Computed values

## Ge2O3Cl2 (R-3, no. 148)
r2SCAN+D4 results
cell volume per atom: 21 Å^3/atom